Computed values

With r²SCAN, we obtain for HfO2 [Pbcn] an E_form of -3.8 eV/atom. In the lab, HfO2 (monoclinic, P21/c) shows a formation enthalpy of -1144.7 kJ/mol, or -3.9547 eV/atom (298 K).
Calculations on TiNbRe2 [Fm-3m] with r²SCAN yield an E_form of -0.4 eV/atom.
Calculations on BaAgSF [P4/nmm] with r2SCAN+rVV10 yield an E_form of -2.3 eV/atom.
With r2SCAN+rVV10, we obtain for hexagonal NbB2 an E_form of -0.8 eV/atom. As measured, it has a formation enthalpy of -246.9 kJ/mol (hexagonal).
With r²SCAN, we obtain for BaPbTi2O6 [Pmm2] an E_form of -3.0 eV/atom.
Calculations on Rb2UTiO6 [P4mm] with r²SCAN yield an E_form of -2.9 eV/atom.
With r2SCAN+rVV10, we obtain for K3AuS2 [R-3c] an E_form of -1.1 eV/atom.
Calculations on YNiCu4 [P-6m2] with r2SCAN+rVV10 yield an E_form of -0.2 eV/atom.
Calculations on RhBe5 [F-43m] with r²SCAN yield an E_form of -0.4 eV/atom.
With r2SCAN+D4, we obtain for LuHgSI [Pmmn] an E_form of -1.5 eV/atom.
With r2SCAN+D4, we obtain for AlGeS3 [R-3] an E_form of -0.8 eV/atom.
With r²SCAN, we obtain for K22Si10O21 [P1] an E_form of -2.0 eV/atom.